Calculations on a (111) slab of AuCu3-type Sn₃U (film thickness 5.2 Å) with r2SCAN (remark: not the ground state) yield a spin polarisation in the vicinity of the Fermi level of 5.19 %. Calculations on a neutral N-on-Cr antisite (8-fold site) in Cr8N (P42/mnm) (36-atom cell) with PBEsol yield a spin polarisation in the vicinity of the Fermi level of -0.13 %, a net spin magnetization integrated over the cell of 0.552 μB and a largest atomic spin magnetic moment of 0.276 μB.